DFT results

Within r2SCAN+rVV10, the reaction GeH4(g) → GeH3* + H* (dissociative adsorption) at the two atoms of one dimer (bare Si and bare Si) on clean Si0.25Ge0.75(001) surface with (2×1) periodicity (2.51 nm² simulation cell) (remark: one random arrangement of the alloy) is found to have a transition-state interatomic distance of the Ge–Si bond made in the reaction of 2.96 Å, a transition-state interatomic distance of the H–Si bond made in the reaction of 1.61 Å, a d(Ge–H) at the TS (bond cleaved) of 1.80 Å and a lower limit of the transition-state imaginary frequency of 223 cm-1.